Calculated properties

[PBEsol] Ir_3 cluster on 1L-WS2, unreacted with the surface (remark: the same calculation in r2SCAN+rVV10 missed its lab check): energy of the heaped or upright form less the flat-lying form = -0.95 eV
[rev-vdW-DF2] Nb_4 cluster on 1L-MoS2, unreacted with the surface (remark: the same calculation in r2SCAN+rVV10 missed its lab check; rests on an intact structure that is metastable against reacting with the surface): energy of the heaped or upright form less the flat-lying form = -0.92 eV
[r²SCAN+rVV10] Nb ad-cluster of 4 atoms on Ru(0001), unreacted with the surface (remark: this method missed its lab check): energy of the heaped or upright form less the flat-lying form = 1.93 eV
[PBEsol] Ir_4 on hydroxylated α-Al2O3(0001) (15.3 bridging OH nm⁻²), unreacted with the surface (remark: the same calculation in r2SCAN+rVV10 missed its lab check; the flat form isn't level): energy of the heaped or upright form less the flat-lying form = -0.72 eV